DFT results

formula; space group; system; method; result
GdAgOTe; P4/nmm; -; hybrid DFT (HSE06); lowest Γ-point phonon frequency excluding acoustic modes (imaginary reported as negative) 41.61 cm-1
Mo3MnSn2C2; P3m1; on the lattice of Mo3MnGa2C2; DFT (r2SCAN); total magnetic moment per atom 0.2 μB per atom
CaFe2Si2; I4/mmm; -1% uniaxial strain along [001]; hybrid DFT (HSE06); "density of electronic states g(E) within roughly 0.2 eV on either side of the Fermi level 0.365 states/eV per atom; degree of spin polarisation around E_F -30.98 %; max. atomic spin moment m_s 1.481 Bohr magnetons"
CoIn; Pm-3m; -; vdW-DF-cx; Debye temperature from elastic constants 316.9 K